Computed values

tetragonal Y3Ru2Au (P4/mmm, no. 123), Li_Au defect, 1 in 4 by LDA (remark: doubtful: it includes the strain energy of another functional's geometry) -> substitutional energy 1.47 eV
A15 V3Sb (Pm-3n, no. 223), In_Sb defect, 1 in 8 by r²SCAN+SOC (remark: doubtful: it includes the strain energy of another functional's geometry) -> substitutional energy 1.45 eV
fluorite-type PtSn2 (Fm-3m, no. 225), Pb_Sn defect, 1 in 16 by r2SCAN -> substitutional energy 0.33 eV
rock-salt SnTe (Fm-3m), Cl substituting for Te, 1 in 16 by HSE06 (remark: doubtful: it includes the strain energy of another functional's geometry) -> substitutional energy 0.16 eV
monoclinic HfPt2NiSi4 (Pm, no. 6), Pd_Pt defect (9-fold site), 1 in 8 by HSE06 -> substitutional energy 0.34 eV
orthorhombic TaW3N4 (Pmm2, no. 25), Mo_W defect (site 2 of 3), 1 in 12 by PBEsol -> substitutional energy -0.54 eV
FeB-type TiB, O_B defect, 1 in 16 by SevenNet-l3i5 (machine-learned potential) -> substitutional energy -1.85 eV
trigonal Ba3SrNb2O9 (P-3m1, no. 164), Sc_Ba defect (12-fold site), 1 in 9 by LDA (remark: doubtful: it includes the strain energy of another functional's geometry) -> substitutional energy 1.85 eV
orthorhombic La5Pd2Al (Fmmm, no. 69), Ge_Al defect, 1 in 4 by MACE-MPA-0 (machine-learned potential) -> substitutional energy -1.09 eV
tetragonal USb2 (P4/nmm, no. 129), Sn_Sb defect (8-fold site), 1 in 16 by MACE-MPA-0 (machine-learned potential) -> substitutional energy 0.28 eV
tetragonal TaNb2Al (P4/mmm, no. 123), Mn_Ta defect, 1 in 8 by PET-OMat-S (machine-learned potential) -> substitutional energy 0.59 eV
NbAu2 (Cmcm), Li substituting for Au, 1 in 24 by HSE06 -> substitutional energy 0.28 eV